Computed values

AlTi in P4/mmm, Cl_i defect, lowest-energy site, Cl coordinated by 1 Al and 4 Ti, host Al pushed off lattice sites, Cl from HCl with H2 released | r2SCAN (remark: not checked against measurements; run without spin, though r2SCAN would give the crystal moments) | solution energy E_sol excluding zero-point energy 3.05 eV | dissolution energy including zero-point vibrational energy 3.07 eV
PtAl2 in Fm-3m, interstitial I, most stable site, I takes a site of Pt and pushes that atom out, I next to 8 Al and 1 Pt, host Pt displaced off the lattice sites, I taken from I2 gas | RPBE on rescaled r2SCAN geometries (remark: not checked against measurements; the lowest interstitial has a host atom off its site, which may take a high barrier to reach; in the undisturbed crystal it would dissolve less, bind to vacancies much more strongly and perhaps move faster) | solution energy E_sol excluding zero-point energy 2.48 eV | ZPE-corrected solution energy (ZPE from r2SCAN) 2.50 eV
TaC in Fm-3m, Pd_C defect | PBEsol on r2SCAN geometries (remark: not checked against measurements) | dissolution energy of Pd with bulk Pd and diamond as reference states 3.90 eV
extra Ir atom in OSG (SiCOH) with a methyl group on every Si, charge state +1, E_F at midgap, averaged over the lowest-energy site of each cell | r2SCAN (remark: not checked against measurements; the glass is a bond-switching model) | incorporation energy with respect to bulk Ir 4.57 eV | solution energy (atomic Ir reference) -2.53 eV
TiN in Fm-3m, Sb_i defect | RPBE on r2SCAN geometries (remark: not checked against measurements; it pushes an atom of N off its site) | E_sol(Sb) vs. bulk Sb 13.58 eV
single interstitial Ca atom in a-TiO2, charge state +2, E_F at midgap, averaged over the lowest-energy site of each cell | DD-PBE0 on r2SCAN geometries (remark: not checked against measurements; a learned potential made the glass) | solution energy (atomic Ca reference) -8.39 eV
Ni3Si in Pm-3m, Zr_Ni defect, Δμ_i ≤ 0 and vacancy E_f ≥ 0 as the only bounds on the rich limits, no limits from other compounds | optB86b-vdW on r2SCAN geometries (remark: not checked against measurements) | heat of solution of bulk zirconium at the Ni-rich limit 0.82 eV | heat of solution of bulk zirconium at the Si-rich limit 0.21 eV
amorphous Ga2O3, one Kr atom, at one cell's lowest site, centred 0.7 Å from the nearest atom of the undisturbed glass, closest contact Kr to O 2.74 Å | r2SCAN+rVV10 (remark: not checked against measurements; a learned potential made the glass; bonds of the glass change) | solution energy (relative to the free gas, negative if bound) 1.58 eV | ZPE correction to the solution energy 0.02 eV